Simulation summary

Task: estimate the PET-MAD-S 1.6 (machine-learned potential) result for rhombohedral SiTaC2 (space group R-3m).
Answer: modulus of rigidity (Hill average) 133.1 GPa, E_VRH 341.4 GPa, c11 453.1 GPa, c12 173.5 GPa, c13 122.4 GPa and c33 623.8 GPa

Task: estimate the PBEsol result for tetragonal ordered AlSb0.5As0.5 (space group P-4m2).
Answer: modulus of rigidity (Hill average) 33.14 GPa, E_VRH 84.32 GPa, frequency of the highest optical mode at Γ in the computed cell 365.7 1/cm, mixing energy relative to AlAs and AlSb in the F-43m structure 33.30 meV per atom, ν_H 0.272 and aggregate compressional wave velocity V_P 5.142 km s⁻¹

Task: estimate the PBEsol result for trigonal CsRb2Cl3 (space group P-3m1).
Answer: modulus of rigidity (Hill average) 10.67 GPa, E_VRH 27.07 GPa, frequency of the highest optical mode at Γ in the computed cell 129.6 1/cm, mixing energy relative to CsCl and RbCl in the Pm-3m structure 7.195 meV per atom, ν_H 0.268 and aggregate compressional wave velocity V_P 3.034 km s⁻¹

Task: estimate the MACE-MPA-0 (machine-learned potential) result for gamma titanium aluminide.
Answer: modulus of rigidity (Hill average) 71.00 GPa, E_VRH 179.1 GPa, c11 227.0 GPa, c12 46.48 GPa, c13 101.7 GPa and c33 172.1 GPa
Experiment gives TiAl (γ, P4/mmm) a shear modulus of 75.7 GPa (298 K) and a Young's modulus of 175 GPa.

Task: estimate the PBEsol result for antifluorite sodium selenide (under biaxial strain of -2% in the (110) plane).
Answer: modulus of rigidity (Hill average) 15.59 GPa, E_VRH 39.47 GPa, E(ε) − E(0) 3.437 meV per atom, mean in-plane stress (negative in compression) -1.076 GPa and ν_H 0.266

Task: estimate the LDA result for orthorhombic ScY2AlN4 (space group Cmmm).
Answer: modulus of rigidity (Hill average) 125.9 GPa, E_VRH 309.7 GPa, ν_H 0.229, aggregate compressional wave velocity V_P 8.280 km s⁻¹ and transverse sound velocity v_t of the polycrystalline aggregate 4.907 km s⁻¹

Q: What does LDA give for cubic RbKTe (space group F-43m)?
A: The modulus of rigidity (Hill average) is 6.21 GPa, the E_VRH is 16.42 GPa, the frequency of the highest optical mode at Γ in the computed cell is 102.5 1/cm, the mixing energy relative to K2Te and Rb2Te in the Fm-3m structure is 7.948 meV per atom, the ν_H is 0.321 and the aggregate compressional wave velocity V_P is 2.761 km s⁻¹.

Task: estimate the PET-OMAD-S (machine-learned potential) result for tetragonal LaB2C2 (space group P4/mbm).
Answer: modulus of rigidity (Hill average) 106.5 GPa, E_VRH 262.1 GPa, c11 399.8 GPa, c12 162.9 GPa, c13 66.12 GPa and c33 197.4 GPa